Simulation summary

transition-state theory on rev-vdW-DF2//r2SCAN+rVV10 predicts that the reaction pyrrole → C4H4N* + H* (by C-H scission, with the H going to the surface's N) on bare (100) face of TiN (1.16 nm² slab cell, gas phase at 10 Pa) (remark: this method missed its lab check on sticking probabilities; its electronic state is in doubt; the product can fall back, so it assumes a further step that takes 1 s; with estimated vibrations) has a log10 of net reaction events per site per second at 150 °C, disregarding competing reactions of -18.3, a log10 of net reaction events per site per second at 250 °C, disregarding competing reactions of -17.2, a log10 of net reaction events per site per second at 350 °C, disregarding competing reactions of -16.4 and a log10 of net reaction events per site per second at 450 °C, disregarding competing reactions of -15.9.
transition-state theory on rev-vdW-DF2//r2SCAN+rVV10 predicts that the reaction [C2H3O2]* + HfCp2Cl2 → Cl* + [C2H3O2]Hf(C5H5)2Cl* (HfCp2Cl2 = dichlorobis(cyclopentadienyl)hafnium) at a full inhibitor layer of acetic acid (bound by AcOH → C2H3O2* + ½ H2; 7.4 per nm²) on clean tungsten (110) surface (1.48 nm² slab cell, gas phase at 10 Pa) (remark: not checked against measurements; from a constrained structure, not a true saddle; the final products' energy is unknown; with estimated vibrations) has a log10 of net reaction events per site per second at 150 °C, disregarding competing reactions of -63.1, a log10 of net reaction events per site per second at 250 °C, disregarding competing reactions of -51.4 and a log10 of net reaction events per site per second at 350 °C, disregarding competing reactions of -43.5.
transition-state theory on r2SCAN+rVV10 gives the reaction [C4H7O]* + HfCp(NMe2)3 → NMe2* + [C4H7O]Hf(C5H5)(NMe2)2* (HfCp(NMe2)3 = (cyclopentadienyl)tris(dimethylamido)hafnium) at a full inhibitor layer of butanal (bound by butanal → C4H7O* + ½ H2; 3.8 per nm²) on clean ruthenium (0001) surface (1.57 nm² slab cell, gas phase at 10 Pa) (remark: not checked against measurements; a product has no bond to the surface, and might desorb; an unconfirmed saddle; with estimated vibrations) a log10 of net reaction events per site per second at 150 °C, disregarding competing reactions of -27.1, a log10 of net reaction events per site per second at 250 °C, disregarding competing reactions of -23.3 and a log10 of net reaction events per site per second at 350 °C, disregarding competing reactions of -20.6.
transition-state theory on optB88-vdW//r2SCAN+rVV10 gives the reaction O-H* + Mo(C6H6)2 → O-Mo(C6H6)(C6H6·H)* on amorphous HfO2 with 6.7×10¹⁴ OH/cm² (1.19 nm² slab cell, gas phase at 10 Pa) (remark: r2SCAN+rVV10 missed its lab check on sticking probabilities; a lower path may exist; a structure isn't fully relaxed; one patch of a glass that a learned potential made; the product can fall back, so it assumes a further step that takes 1 s; with estimated vibrations) a log10 of net reaction events per site per second at 150 °C, disregarding competing reactions of -10.8, a log10 of net reaction events per site per second at 250 °C, disregarding competing reactions of -10.3, a log10 of net reaction events per site per second at 350 °C, disregarding competing reactions of -10.7 and a log10 of net reaction events per site per second at 450 °C, disregarding competing reactions of -11.0.
transition-state theory on r2SCAN+rVV10 gives the reaction HfCp(NMe2)3 → C11H22HfN3* + H* (by C-H scission; HfCp(NMe2)3 = (cyclopentadienyl)tris(dimethylamido)hafnium) at a full inhibitor layer of acetylacetone (enol) (bound by Hacac → C5H7O2* + ½ H2; 2.7 per nm²) on clean copper (111) surface (1.48 nm² slab cell, gas phase at 10 Pa) (remark: not checked against measurements; a product has no bond to the surface, and might desorb; assumes that the H is carried off; the inhibitors move aside, over an unknown barrier; with estimated vibrations) a log10 of net reaction events per site per second at 150 °C, disregarding competing reactions of -10.1, a log10 of net reaction events per site per second at 250 °C, disregarding competing reactions of -8.7 and a log10 of net reaction events per site per second at 350 °C, disregarding competing reactions of -7.7.
transition-state theory on optB88-vdW//r2SCAN+rVV10 predicts that the reaction N-H* + Hf(MeCp)2Me2 → N-Hf(MeCp)2Me* + CH4 (Hf(MeCp)2Me2 = dimethylbis(methylcyclopentadienyl)hafnium) at a full inhibitor layer of acetic acid (bound by AcOH + NH2* → C2H3O2* + NH3; 4.3 per nm²), less one molecule per cell, on a-Si3N4 with 4.3 NH2/nm² and 4.3 NH/nm² (1.16 nm² slab cell, gas phase at 10 Pa) (remark: not checked against measurements; crowded by its periodic images; its edge-sharing tetrahedra may be unusually reactive; one patch of a glass that a learned potential made; the slab has a lower form; with estimated vibrations) has a log10 of net reaction events per site per second at 150 °C, disregarding competing reactions of -11.0, a log10 of net reaction events per site per second at 250 °C, disregarding competing reactions of -9.4 and a log10 of net reaction events per site per second at 350 °C, disregarding competing reactions of -8.3.
transition-state theory on HSE06-D3(BJ)//r2SCAN+rVV10 gives the reaction O-H* + Ru(EtCp)2 → O-Ru(EtCp)* + EtCpH (Ru(EtCp)2 = bis(ethylcyclopentadienyl)ruthenium) at a full inhibitor layer of (3-aminopropyl)triethoxysilane (bound by APTES + H* → SiC7H18NO2* + C2H6O; 1.4 per nm²) on amorphous SiO2 with 4.1×10¹⁴ OH/cm² (1.45 nm² slab cell, gas phase at 10 Pa) (remark: not checked against measurements; an unconfirmed saddle; one patch of a glass that a learned potential made; the separated products may be too high; the slab has a lower form; with estimated vibrations) a log10 of net reaction events per site per second at 150 °C, disregarding competing reactions of -28.2, a log10 of net reaction events per site per second at 250 °C, disregarding competing reactions of -23.4 and a log10 of net reaction events per site per second at 350 °C, disregarding competing reactions of -20.2.
transition-state theory on ωB97M-V//r2SCAN+rVV10 predicts that the reaction O-H* + HfCl4 → O-HfCl3* + HCl at a full inhibitor layer of (dimethylamino)trimethylsilane (bound by SiMe3(NMe2) + H* → SiC3H9* + C2H7N; 2.7 per nm²), less one molecule per cell, on amorphous WO3 with 4.1 OH/nm² (model of the native oxide on W) (1.46 nm² slab cell, gas phase at 10 Pa) (remark: not checked against measurements; from a constrained structure, not a true saddle; one patch of a glass that a learned potential made; with estimated vibrations) has a log10 of net reaction events per site per second at 150 °C, disregarding competing reactions of -9.3, a log10 of net reaction events per site per second at 250 °C, disregarding competing reactions of -6.9 and a log10 of net reaction events per site per second at 350 °C, disregarding competing reactions of -5.9.
transition-state theory on rev-vdW-DF2//r2SCAN+rVV10 gives the reaction C4H9S* + H* → BuSH at a full inhibitor layer of butanethiol (bound by BuSH + OH* → C4H9S* + H2O; 3.0 per nm²) on hydroxylated monoclinic ZrO2(-111), with 4.5 bridging OH per nm² (1.33 nm² cell) (remark: r2SCAN+rVV10 missed its lab check on layers' densities and losses; the loss may only thin the layer) a log10 of net reaction events per site per second at 150 °C, disregarding competing reactions of -0.5, a log10 of net reaction events per site per second at 250 °C, disregarding competing reactions of 3.1, a log10 of net reaction events per site per second at 350 °C, disregarding competing reactions of 5.6 and a log10 of net reaction events per site per second at 450 °C, disregarding competing reactions of 7.2.
transition-state theory on rev-vdW-DF2//r2SCAN+rVV10 gives the reaction Si-H* + SiHCl3 → Si-SiCl3* + H2 on Si(110):H with one Si–H bond per top-layer atom (1.25 nm² slab cell, gas phase at 10 Pa) (remark: this method missed its lab check on sticking probabilities; with estimated vibrations) a log10 of net reaction events per site per second at 150 °C, disregarding competing reactions of -26.5, a log10 of net reaction events per site per second at 250 °C, disregarding competing reactions of -21.4, a log10 of net reaction events per site per second at 350 °C, disregarding competing reactions of -17.9 and a log10 of net reaction events per site per second at 450 °C, disregarding competing reactions of -15.4.
transition-state theory on r2SCAN+rVV10 gives the reaction Ru(tmm)(CO)3 → Ru(CO)3* + tmm* (Ru(tmm)(CO)3 = tricarbonyl(trimethylenemethane)ruthenium) at a full inhibitor layer of butanethiol (bound by BuSH → C4H9S* + H*; 5.1 per nm²) on bare C54-TiSi2(001) (1.57 nm² cell, gas at 10 Pa) (remark: not checked against measurements; a surface atom is drawn up, over an unknown barrier; from a constrained structure, not a true saddle; its electronic state is in doubt; other bonds change too; the final products' energy is unknown; the slab has a lower form; with estimated vibrations) a log10 of net reaction events per site per second at 150 °C, disregarding competing reactions of -42.3, a log10 of net reaction events per site per second at 250 °C, disregarding competing reactions of -34.6 and a log10 of net reaction events per site per second at 350 °C, disregarding competing reactions of -29.4.
transition-state theory on r2SCAN+rVV10 gives the reaction [C2H3O2]* + HfCl4 → Cl* + [C2H3O2]HfCl3* at a full inhibitor layer of acetic acid (bound by AcOH + OH* → C2H3O2* + H2O; 5.7 per nm²), less one molecule per cell, on w-CoO(0001) with a bridging OH density of 5.7 × 10¹⁴ cm⁻² (Co native oxide model) (1.40 nm² slab cell, gas phase at 10 Pa) (remark: not checked against measurements; from a constrained structure, not a true saddle; other bonds change too; the constraint may raise the top; the product can fall back, so it assumes a further step that takes 1 s; with estimated vibrations) a log10 of net reaction events per site per second at 150 °C, disregarding competing reactions of -5.6, a log10 of net reaction events per site per second at 250 °C, disregarding competing reactions of -2.1 and a log10 of net reaction events per site per second at 350 °C, disregarding competing reactions of -0.9.
transition-state theory on optB88-vdW//r2SCAN+rVV10 predicts that the reaction O-H* + Hf(NMe2)4 → O-Hf(NMe2)3* + HNMe2 (Hf(NMe2)4 = tetrakis(dimethylamido)hafnium) at a full inhibitor layer of (dimethylamino)trimethylsilane (bound by SiMe3(NMe2) + H* → SiC3H9* + C2H7N; 2.5 per nm²) on OH-terminated disordered RuO2 layer on Ru(0001) at 3.8 OH/nm², modelling native ruthenium oxide (1.57 nm² slab cell, gas phase at 10 Pa) (remark: not checked against measurements; a surface atom is drawn up, over an unknown barrier; from a constrained structure, not a true saddle; its electronic state is in doubt; one patch of a glass that a learned potential made; the separated products may be too high; the top may be a constrained point on the way into the layer; with estimated vibrations) has a log10 of net reaction events per site per second at 150 °C, disregarding competing reactions of -8.5, a log10 of net reaction events per site per second at 250 °C, disregarding competing reactions of -7.9 and a log10 of net reaction events per site per second at 350 °C, disregarding competing reactions of -7.5.
transition-state theory on optB88-vdW//r2SCAN+rVV10 predicts that the reaction SiMe3(NMe2) → C5H14NSi* + H* (by C-H scission; SiMe3(NMe2) = (dimethylamino)trimethylsilane) on Co(0001) surface with a full monolayer of hydrogen adsorbed at fcc sites (0.84 nm² slab cell, gas phase at 10 Pa) (remark: r2SCAN+rVV10 missed its lab check on sticking probabilities; another reaction may be faster; assumes that the H is carried off; its electronic state is in doubt) has a log10 of net reaction events per site per second at 150 °C, disregarding competing reactions of -14.3, a log10 of net reaction events per site per second at 250 °C, disregarding competing reactions of -11.5, a log10 of net reaction events per site per second at 350 °C, disregarding competing reactions of -9.7 and a log10 of net reaction events per site per second at 450 °C, disregarding competing reactions of -8.3.
transition-state theory on r2SCAN+rVV10 predicts that the reaction Ru(dmbd)(CO)3 → Ru(dmbd)(CO)2* + CO* (Ru(dmbd)(CO)3 = tricarbonyl(2,3-dimethylbutadiene)ruthenium) on O-precovered Mo(110) (θ = 0.5 ML, threefold hollows, 2×1 structure) (1.12 nm² slab cell, gas phase at 10 Pa) (remark: this method missed its lab check on sticking probabilities; includes a rearrangement of the surface; the product can fall back, so it assumes a further step that takes 1 s; the product is barely a minimum) has a log10 of net reaction events per site per second at 150 °C, disregarding competing reactions of -2.1, a log10 of net reaction events per site per second at 250 °C, disregarding competing reactions of -1.5, a log10 of net reaction events per site per second at 350 °C, disregarding competing reactions of -1.2 and a log10 of net reaction events per site per second at 450 °C, disregarding competing reactions of -1.8.
transition-state theory on r2SCAN+rVV10 gives the reaction O-[C5H13O2Si]* + Hf(NMe2)4 → O-Hf(NMe2)3* + [C5H13O2Si]NMe2* (Hf(NMe2)4 = tetrakis(dimethylamido)hafnium) at a full inhibitor layer of trimethoxy(propyl)silane (bound by Si(nPr)(OMe)3 + H* → SiC5H13O2* + CH4O; 2.0 per nm²), less one molecule per cell, on amorphous TiO2 with 4.1×10¹⁴ OH/cm² (1.46 nm² slab cell, gas phase at 10 Pa) (remark: not checked against measurements; an unconfirmed saddle; one patch of a glass that a learned potential made; other bonds change too; the product can fall back, so it assumes a further step that takes 1 s; with estimated vibrations) a log10 of net reaction events per site per second at 150 °C, disregarding competing reactions of -12.4, a log10 of net reaction events per site per second at 250 °C, disregarding competing reactions of -13.5 and a log10 of net reaction events per site per second at 350 °C, disregarding competing reactions of -14.4.